First-principles data

Ra2TlTaO6 in Fm-3m, (110) surface, 12.0 Å film by DFT-HSE06 => surface energy γ 1.04 J m⁻²
GaIr2Ti8 in C2/m, (1 1 0) face, 4.1 Å thick layer by EV93 => near-Fermi-level density of states (DOS, window half-width ≈ 0.2 eV) 1.215 states/eV per atom
LaPdAl11 in P-1, neutral O interstitial, 26-atom cell by DFT-PBEsol => near-Fermi-level density of states (DOS, window half-width ≈ 0.4 eV) 0.390 states/eV per atom
Ru5GeSi4 in P4/mmm, (1 1 0) face, 8.3 Å thick layer by DFT-r2SCAN => vacuum work function 4.88 eV